Computed values

K2AgP [Cmcm] by DFT (PBE) -> mean electronic relative permittivity 6.450, long-wavelength refractive index (mean over directions) 2.540
H3 In1 O3 [P6_3/m, no. 176] by DFT (PBEsol) -> mean electronic relative permittivity 3.255, long-wavelength refractive index (mean over directions) 1.804, birefringence (extraordinary less ordinary index) 0.188 [experiment: H3 In1 O3 (dzhalindite, Im-3): refractive index = 1.725]
PbAs2O6 [P-31m] by DFT (PBEsol) -> mean electronic relative permittivity 4.555, long-wavelength refractive index (mean over directions) 2.134, birefringence (extraordinary less ordinary index) -0.002 [experiment: refractive index = 2.2 (average index)]
K2Te (potassium telluride) [Fm-3m, no. 225] by DFT (PBE) -> mean electronic relative permittivity 3.480, long-wavelength refractive index (mean over directions) 1.865, birefringence (extraordinary less ordinary index) 0.000